Q: What does r2SCAN+U and HSE06 give for YWO₄ in C2 (remark: signs depend on the cell's orientation)?
A: The piezoelectric strain coefficient (d14) is -13.2 pC/N, the piezoelectric strain coefficient (d16) is 6.0 pC/N, the piezoelectric strain coefficient (d21) is 2.9 pC/N, the piezoelectric strain coefficient (d22) is 0.9 pC/N, the piezoelectric strain coefficient (d23) is -2.0 pC/N and the piezoelectric strain coefficient (d25) is 0.3 pC/N.